First-principles data

HSE06 on r2SCAN+rVV10 geometries gives Pca2₁ HfO₂ with Y on 3.12% and V on 3.12% of the cation sites (0 GPa, one Hf₃₀YVO₆₄ quasirandom supercell, spatially uniform +P to −P switching, cross-plane oxygen motion through Pbcm) (remark: not checked against measurements) a polarisation switching barrier of 188.6 meV per formula unit.
DFT-HSE06 predicts that interstitial O near the interface of SiO2 on the polar faces of Al0.25Ga0.75N (0.5 Å into the amorphous SiO2 from interface 2, the N face, (000-1), of Al0.25Ga0.75N against SiO2, bonded to 1 Ga + 1 Si at charge +2, bonded to 1 Ga + 1 Si at charge -2) (remark: one site in one model; includes a wider rearrangement of the stack; the defect moves or rebonds away from this site; not converged with the cell's size; this method missed its lab check) has an E(+2/+1) − E_V, with E_V of Al₀.₂₅Ga₀.₇₅N of 0.37 eV, a (+2/+1) charge transition level below the CBM of Al₀.₂₅Ga₀.₇₅N of 3.35 eV, an E_t − E_v (+2/+1), a-SiO₂ of 1.22 eV and a (+2/+1) charge transition level below the CBM of amorphous SiO₂ of 6.25 eV.
harmonic transition-state theory on optB88-vdW//rev-vdW-DF2 gives Ir(CH₃C(O)CHC(CH₂)O)(C₂H₄)₂(ads) → Ir(C₂H₄)₂(ads) + CH₃C(O)CHC(CH₂)O(ads) on Ir(100) (remark: the same calculation in rev-vdW-DF2 missed its lab check on barriers; a bond is so stretched that an adsorbate may be little more than its pieces; the barrier may be too low, as DFT didn't follow the whole path) a log₁₀ of the forward rate constant k_f (s⁻¹) at 200 °C of 10.1, a log₁₀ of the forward rate constant k_f (s⁻¹) at 300 °C of 10.5, a log₁₀ of the forward rate constant k_f (s⁻¹) at 400 °C of 10.8 and a log10 of the reverse rate coefficient in s⁻¹ per surface site at 300 °C, for unit coverages of the reacting species of 5.0.
r2SCAN+rVV10 with PBEsol's Born charges and ε∞ predicts that rutile TiO2 with 1 In for Ti and 1 F for O in 16 formula units (lowest arrangement found, stress-free, space group Cm, the ideal rutile cell's axes a ≤ b, single domain at 0 K and fixed strain) (remark: this method missed its lab check; a very soft mode makes the permittivity uncertain along one axis; functionals disagree on how polar it is; the cell is polar, so this may be a frozen ferroelectric's response; undoped rutile TiO2 comes out much too soft) has a mean static dielectric constant ε_0 of 381, a static k-value in the a direction of 246, a static κ along the b axis of 246 and a static dielectric tensor component ε_cc of 650.
DFT-r2SCAN gives Pca2₁ ZrO₂ with Zn on 3.12% and W on 3.12% of the cation sites (fully relaxed, one Zr₃₀ZnWO₆₄ SQS, uniform switching through the tetragonal P4_2/nmc structure) (remark: the same calculation in r2SCAN+rVV10 missed its lab check; real films switch at far lower fields) an intrinsic coercive field from the maximum slope of the switching path, forward of 6.0 MV/cm and an E_c,int from the path's maximum slope, backward direction of 8.8 MV/cm.
B3LYP-D4/C-PCM predicts that the second transition state for breaking the Si-O bond between Si(CH₃)(OH)₂ and OSiH₃ with H₃PO₄ in aqueous solution, in a cluster model of a low-k organosilicate (1 further explicit water, etchant at 1 mol/L, associative path; at this point: Si-O breaks) has a silicon–oxygen separation along the bond to the leaving group of 2.251 Å and an absolute value of the imaginary frequency of 61 cm⁻¹.
r2SCAN+rVV10 predicts that initially bare ZrN(100), after adsorbing 7.2 Cl per nm² (0.84 nm² cell) (remark: from a provisional projection) has an ICOHP(Cl-Zr), mean for added Cl bonded to 1 Zr of -5.42 eV and an average Cl–Zr ICOBI of added Cl atoms coordinated to 1 Zr of 0.96.
HISS gives a trivalent germanium center (three Ge-Ge back bonds) plus added chlorine near the (001) Ge/Al₂O₃ boundary (distance from interface 1 0.3 Å, within Ge, upper (001) face adjoining Al₂O₃) (remark: one site in one model; includes a wider rearrangement of the stack; the site was built around H, so may be tight; a lower structure may be missing; the passivant also bonds to other atoms; not checked against measurements) an E_bind (isolated Cl atom reference, E_F = E_VBM(Ge), > 0 if bound) of 0.60 eV, a binding energy relative to an isolated Cl atom with the Fermi level at Ge midgap (positive = bound) of 1.07 eV and a BE relative to gas-phase atomic Cl (E_C − E_F = 0 in Ge, positive = favorable binding) of 1.53 eV.
DFT-r2SCAN predicts that the v(In)–Zr(In) center in c-In₂O₃ (most stable geometry for each charge state) (remark: not checked against measurements) has a minimum principal component of the elastic dipole tensor, charge state -2, Fermi level at the valence band maximum (positive for expansion) of 2.6 eV, an elastic dipole tensor, middle principal component, q = -2, E_F at VBM, positive if the defect expands the lattice of 3.6 eV and a highest principal component of the elastic dipole tensor, P_max (charge state -2, Fermi level at the valence band maximum, positive for expansion of the host) of 8.7 eV.
r2SCAN with HSE06 band edges gives Ni on Si's site in HfSiO4 (space group I41/amd) (in the growth that favours it most, with chemical potentials relative to the elements of -1.31 eV for Ni and -7.1 eV for Si) (remark: a lower state may be missing; an unsure finite-size correction; not checked against measurements) an E_form at the VBM (q = -3) of 15.07 eV and an E_form at the VBM (q = -4) of 21.89 eV.
r2SCAN+rVV10 gives one adsorbed Al atom on the bare (110) surface of GaAs an adatom–Ga bond length (shortest) at the lowest-barrier diffusion transition state of 2.63 Å, a h_TS of the easiest hop (zero at the clean surface's outermost atom) of 1.18 Å, a Bader charge at the saddle point of the lowest-barrier hop of 0.68 e and an absolute Hirshfeld spin moment of the adatom at the saddle point of the easiest hop of 0.49 μB.
r2SCAN+rVV10 on rescaled rev-vdW-DF2 geometries predicts that Sb in place of one Al atom 4.2 Å below the Al/Ru-terminated RuAl(110) surface (remark: the same calculation in rev-vdW-DF2 missed its lab check on pure metals; the slab may have a lower magnetic state) has a formation energy of substitutional Sb at the Al site relative to SbH₃(g) − 3/2 H₂(g) and Al(s) of -0.35 eV.